Calculated properties

reaction CoCl2* + Si* → CoCl* + SiCl* on Co/Si-terminated CoSi(100) precovered with 13.7 Si per nm², 1.17 nm² cell | r2SCAN+rVV10//rev-vdW-DF2 (remark: the same calculation in rev-vdW-DF2 missed its lab check on clean surfaces' barriers; the surface itself rearranges; the layer rearranges into a higher form than its reference, and a lower one may exist; the barrier may be too high, as the path starts above the reactants' lowest state; a lower path, on which other bonds change too, may exist; the path may rise further; the barrier may be too low, as DFT didn't follow the whole path; only an estimate, as no saddle converged; the slab's lower magnetic state isn't used) | transition-state energy relative to the separately adsorbed products 2.46 eV
nickel disilicide (Fm-3m, No. 225), randomly placed Al atoms on Si sites, 12.1 per 100 lattice sites, or 18% of the Si sites | r2SCAN on PBEsol geometries | approximate Ni share of the projected DOS at the Fermi level 67 % | approximate Si share of the projected DOS at the Fermi level 30 % | approximate Al share of the projected DOS at the Fermi level 3 %
baddeleyite-type hafnium oxide, Y_Hf–N_O complex, charge +3, spin 1/2, on the O site with 3 Hf at a mean 2.08 Å, about C1 symmetry, nucleus: O with 4 Hf at 2.12 to 2.26 Å, 2.53 Å from the atom with the most spin | PBEsol on HSE06 geometries | a_iso(¹⁷O) -9.14 MHz | ¹⁷O anisotropic HFCC A_aniso (A∥ = A_iso + 2A_aniso) -3.65 MHz | e²qQ/h for ¹⁷O -0.92 MHz | net unpaired spin inside the atomic Voronoi polyhedron 0.022 electrons
hafnon (hafnium silicate), H_i–Si_Hf complex, charge 0, spin 1/2, about C1 symmetry, nucleus: Hf with 8 O at 2.07 to 2.27 Å, 6.97 Å from the atom with the most spin | hybrid DFT (HSE06) (remark: this charge is never the stable one; the isotropic part lacks core polarization) | ¹⁷⁷Hf A-tensor eigenvalue of smallest magnitude 1.83 MHz | ¹⁷⁷Hf principal hyperfine coupling constant (middle by magnitude) 1.86 MHz | ¹⁷⁷Hf principal hyperfine coupling constant (largest in magnitude) 2.20 MHz